Simulation summary

La4YCu5 (P4/mmm)
functional: HSE06
near-Fermi-level density of states (DOS, window half-width ≈ 0.2 eV): 0.648 states/eV per atom

ZrPtPdIn (F-43m)
functional: mBEEF
near-Fermi-level density of states (DOS, window half-width ≈ 0.2 eV): 0.594 states/eV per atom
Fermi velocity averaged over the Fermi surface: 4.822 10⁵ m/s

Ta2Mo3(101) slab (P4/mmm), d_slab = 12.5 Å
functional: HSE12s
near-Fermi-level density of states (DOS, window half-width ≈ 0.2 eV): 0.622 states/eV per atom

CoPd3(100) slab (I4/mmm), d_slab = 3.8 Å
functional: PBEsol+SOC
near-Fermi-level density of states (DOS, window half-width ≈ 0.2 eV): 1.432 states/eV per atom
largest on-site spin moment: 2.170 Bohr magnetons
largest absolute orbital contribution to an atom's magnetic moment: 0.092 Bohr magnetons